In experiments on Kr (solid, Fm-3m) at ambient pressure, the electron mass is 0.5 m_e (from Wannier series of methyl iodide impurity, impurity absorption spectra). With LDA, we obtain for Kr [Fm-3m] (at 6 GPa) a m_e* of 0.32 m₀.
With PBEsol, we obtain for Ni2PtCo2Fe3 [#69] a volume per atom of 11 Å3/atom.
Calculations on CoTi2 [#139] (-1.2% uniaxial deformation along [110]) with LDA (VWN) yield a magnetic moment per atom of 0.0 Bohr magnetons per atom.
Calculations on Pd6CoAl2 [Fmmm] with PBEsol yield a density of states N(E) averaged over approximately E_F ± 0.2 eV of 0.832 states/eV per atom, a spin polarization near E_F of -59.32 % and a largest atomic spin magnetic moment of 1.736 μ_B.
In the lab, unstrained SiO2 (amorphous, fused silica) shows a band gap of 9.0 eV (298 K). Calculations on SiO2 [P6222] (-1.2% uniaxial strain along [0001]) with evGW@r²SCAN yield a computed electronic band gap of 9.8 eV.
With r2SCAN, we obtain for AlGa3NAs3 [#156] a bulk modulus B of 83 GPa.
With HSE06, we obtain for MgCd5Se4Te2 [#156] (-0.8% uniaxial deformation along [11-20]) a computed electronic band gap of 1.0 eV.
With PBEsol, we obtain for cubic perovskite MoBaO3 [#221] a volume per atom of 13 Å3/atom.
With PET-MAD-S 1.6 (machine-learned potential), we obtain for Cs2CAs2 [#139] a volume per atom of 54 Å3/atom.
With GFN1-xTB (tight binding), we obtain for Sn5SiGe6 [#156] ((0001) biaxial strain, ε = -3%) a strain energy per atom of 17.60 meV atom⁻¹ and a mean in-plane stress (negative in compression) of -3.240 GPa.
Calculations on LaLiGa [P63/mmc] with r2SCAN yield an elastic stiffness coefficient c33 of 38.19 GPa, an elastic stiffness coefficient c44 of 7.05 GPa, a VRH Poisson's ratio of 0.328, a longitudinal wave velocity of the polycrystalline aggregate of 3.404 km s⁻¹, a shear sound speed (polycrystalline) of 1.723 km s⁻¹ and a Debye temperature Θ_D from the average sound velocity of 200.5 K.
With SevenNet-l3i5 (machine-learned potential), we obtain for ordered Ca3Sn0.5Si0.5O [#123] ((110) biaxial strain, ε = +1.2%) a strain energy per atom of 2.039 meV atom⁻¹ and a mean in-plane stress (negative in compression) of 1.203 GPa.
Calculations on ReWNb2S8 [#25] (ordered Pmm2 structure with 57% unlike-atom pairs) with GFN1-xTB (tight binding) (remark: doubtful: it includes the strain energy of another functional's geometry) yield a total energy with respect to the Pmm2 configuration with 0% unlike-atom pairs of -91.00 meV atom⁻¹.
With LDA, we obtain for Ru3Rh3Al2 [Pmmm] a formation energy from the elements of -0.2 eV per atom.
With HSE06, we obtain for ordered RhPSe0.75S0.25 [#146] (remark: doubtful) a m_e* of 1.16 m₀.
Calculations on MoNb2Al [#225] with RPA@r²SCAN yield a relative energy vs. the Immm polymorph of 39.75 meV atom⁻¹.
With TASK, we obtain for MnTlF6 [#148] a largest atomic spin magnetic moment of 3.306 μ_B.
With r2SCAN, we obtain for Zr3C4 [Immm] (on the lattice of Zr3B4) a density of states N(E) averaged over approximately E_F ± 0.2 eV of 0.311 states/eV per atom.
With HSE06+D3, we obtain for InAlCl6 [C2] (+1% uniaxial strain along [100]) a volume per atom of 26 Å3/atom.
With HSE06, we obtain for AuAl3O6 [#2] a maximum first-shell bond length around gold of 1.980 Å.
Calculations on WNi2Ga [P4/mmm] with MS2 yield a formation energy from the elements of -0.2 eV per atom.
Calculations on Ge3SeTe2 [Pmmn] (+2.4% uniaxial strain along [100], other dimensions held) with PBEsol yield a strain energy per atom of 4.497 meV atom⁻¹ and a tension-positive uniaxial stress of 2.567 GPa.
With PET-MAD-S 1.6 (machine-learned potential), we obtain for MgLaAgSn2 [I-4m2] a volume per atom of 25 Å3/atom.
Calculations on CuRu9Fe2 [#123] (constrained to the Fe2Ni9Cu lattice) with mTASK yield a computed electronic band gap of 0.0 eV.
Calculations on AlB3As4 [#160] with GFN1-xTB (tight binding) yield a density of states N(E) averaged over approximately E_F ± 0.2 eV of 0.046 states/eV per atom.
Calculations on Al3CuRu2 [#123] with SevenNet-l3i5 (machine-learned potential) yield a lowest zone-center optical phonon frequency (negative if imaginary) of 89.86 cm^-1.
With SevenNet-0 (machine-learned potential), we obtain for Cu2Mg4S5O [#12] a formation energy from the elements of -0.9 eV per atom.
With HSE06+BSE, we obtain for ordered Hf0.25Ti0.75O2 [#89] a binding energy of the first direct exciton of 0.462 eV, a first bright exciton energy E_X of 3.418 eV, a threshold energy for strong absorption (10 per micrometer) of 3.316 eV, a reflectance at 589 nm of 19.50 % and an optical constant n at 589 nm of 2.582.
Calculations on Ba5SrLa2Sn8 [I4/mmm] with WC yield a density of states N(E) averaged over approximately E_F ± 0.4 eV of 0.698 states/eV per atom.
Calculations on Bi2YLa [#123] with r2SCAN yield a lowest zone-center optical phonon frequency (negative if imaginary) of 48.21 cm^-1.
Calculations on Al2Ga2NP3 [#8] with r2SCAN yield a computed lowest direct bandgap of 0.867 eV.
Calculations on WNbTa6C4N4 [#42] (+2% uniaxial deformation along [010]) with r²SCAN+SOC yield a computed electronic band gap of 0.0 eV.